First-principles data

Within PBEsol, a single Cu adatom on 0.25 ML S/Cu(100) (remark: not checked against measurements; the added element's arrangement is assumed) is found to have a lowest hopping diffusion barrier of 0.822 eV.